Compound; Symmetry; Case; Functional; Result
MoReS4; P-6m2; on the lattice of MoReSe4; rev-vdW-DF2; "mean nearest-neighbour (NN) spacing 2.422 Å; average distance from the S site to its 3 nearest neighbors 2.422 Å"
LaH2F; P6/mmm; +2% uniaxial strain along [11-20], other dimensions held; DFT (PBEsol); "mean nearest-neighbour (NN) spacing 2.336 Å; distance from lanthanum to the closest atom in its first coordination shell 2.305 Å; largest La–ligand distance in the first coordination shell 2.420 Å"
CdSeMoO6; -; sheet, +1.5% biaxial strain in its plane; r2SCAN meta-GGA; "mean nearest-neighbour (NN) spacing 1.807 Å; vertical height h between the lowest and highest atoms 7.743 Å; distance from cadmium to the closest atom in its first coordination shell 2.229 Å; largest Cd–ligand distance in the first coordination shell 2.229 Å"
ordered Al0.25Ga0.75N; Cm; +1.5% shear strain between [001] and [010]; DFT-LDA; "mean nearest-neighbour (NN) spacing 1.905 Å; distance from gallium to the closest atom in its first coordination shell 1.919 Å; largest Ga–ligand distance in the first coordination shell 1.943 Å"
W5Mo2N7; P-6m2; +4.5% shear strain between [0001] and [11-20]; DFT (PBEsol); "mean nearest-neighbour (NN) spacing 2.129 Å; distance from nitrogen to the closest atom in its first coordination shell 2.108 Å; largest N–ligand distance in the first coordination shell 2.319 Å"
Ti3MoN2; Imm2; +1.5% uniaxial strain along [010], other dimensions held; r2SCAN meta-GGA; "mean nearest-neighbour (NN) spacing 2.023 Å; distance from nitrogen to the closest atom in its first coordination shell 1.977 Å; largest N–ligand distance in the first coordination shell 2.123 Å"
NbVZn6; P4/mmm; +3% biaxial strain in the (001) plane, other dimensions held; DFT (PBE); "mean nearest-neighbour (NN) spacing 2.762 Å; distance from vanadium to the closest atom in its first coordination shell 2.743 Å; largest V–ligand distance in the first coordination shell 2.829 Å"
Al13Os4; C2/m; +1.5% uniaxial strain along [100], other dimensions held; DFT (PBE); "mean nearest-neighbour (NN) spacing 2.578 Å; distance from aluminum to the closest atom in its first coordination shell 2.511 Å; largest Al–ligand distance in the first coordination shell 3.360 Å"